Calculated properties

alpha-quartz SiO2 (P3221), Ir on Si's site, charge -2, spin 1/2, about C1 symmetry / HSE06 / summed spin population Σρ(Ir): 0.80 electrons / summed spin population Σρ(O): 0.20 electrons / summed spin population Σρ(Si): 0.00 electrons